We ran HSE06 on V_Ga in InGaZnO₄ (IGZO) (space group P2/m, #10) (with its cations ordered, net spin 0 μB at charge -1 and 1 μB at charge -2, in a metastable form at charge -1) (remark: one charge is never the lowest (negative U); the same atoms are lower as another defect; a lower electronic state was found) and found that its trap level E_t − E_v (1−/2−) is 0.15 eV and its trap depth E_c − E_t (1−/2−) is 2.87 eV.

We ran r²SCAN with HSE06 band edges on Niᵢ in ScAl₇N₈ (space group Cm, #8) (an ordered alloy) (remark: a lower state may be missing; less sure for a partly filled d or f shell; a charge may not be stable; the host's gap may be too narrow) and found that its trap level E_t − E_v (0/1−) is 5.04 eV, its trap depth E_c − E_t (0/1−) is 0.31 eV, its trap level E_t − E_v (1−/2−) is 5.10 eV and its trap depth E_c − E_t (1−/2−) is 0.25 eV.

When C interstitial inside the layer of free-standing monolayer 2H-MoSe₂ is calculated with rev-vdW-DF2 (remark: the same atoms are lower as another defect; such values missed their lab check), the trap level E_t − E_v (1+/0) is -0.09 eV, the trap depth E_c − E_t (1+/0) is 1.58 eV and the charge-state transition energy E(+1/0) on the absolute vacuum scale is -5.62 eV.

We ran HISS on the B_Ge–V_Si pair in zinc-blende SiGe (space group F-43m, #216) (an ordered alloy, net spin 0 μB at charge +1 and 1 μB at charge 0) (remark: this method missed its lab check) and found that its trap level E_t − E_v (1+/0) is 0.28 eV and its trap depth E_c − E_t (1+/0) is 1.07 eV.